Calculations on CHCHCC adsorbed on Al/Ru-terminated RuAl(110) with rev-vdW-DF2 yield a sum of net atomic Bader charges over the adsorbate of -1.63 e, a change in work function due to adsorption of one adsorbate per 1.01 nm² of -0.24 eV and a highest harmonic vibrational frequency of the adsorbate of 3032 cm-1.